DFT results

DFT-HSE06 predicts that a lithium dopant on a beryllium site (Li_Be) in alpha-BeO (in its lowest form at each charge) (remark: not checked against measurements) has a relaxation volume (charge 0) of 5.6 Å³, a slope of the formation energy with tensile biaxial strain in the (001) plane (charge 0) of -188 meV/% and a slope of the formation energy with tensile strain under uniaxial stress along [100] (charge 0) of -70 meV/%.

RPBE gives a niobium dopant on a cobalt site (Nb_Co) in B20 CoSi in P2_13, no. 198 (remark: not checked against measurements) a relaxation volume of 13.8 Å³, a local moment on the solute of 0.3 μB, a change in the total moment from the defect of 1.6 μB, a slope of the formation energy with tensile biaxial strain in the (001) plane of -216 meV/% and a slope of the formation energy with tensile strain under uniaxial stress along [100] of -77 meV/%.